Computed values

## SnP2S6 (space group R3)
derived from AMSET without the carriers' screening of phonons (r2SCAN's bands fitted to HSE06's, with spin-orbit coupling), and from the phonons' Boltzmann equation (r2SCAN+rVV10) results
peak figure of merit with holes at 900 K for the lattice scaled from 300 K: 0.351

## wurtzite magnesium selenide
derived from AMSET without the carriers' screening of phonons (r2SCAN's bands fitted to HSE06's, with spin-orbit coupling), and from the phonons' Boltzmann equation (r2SCAN+rVV10) results
peak figure of merit with holes at 900 K for the lattice scaled from 300 K: 0.099